{"formula": "SnSi6C7", "sg": "R3m", "xc": "PET-OMAD-S (machine-learned potential)", "formation energy [eV/atom]": -0.04}
{"formula": "InGa3Se4", "sg": "P3m1", "xc": "DFT (PBEsol)", "remark": "doubtful: it includes the strain energy of another functional's geometry", "formation energy [eV/atom]": -0.52}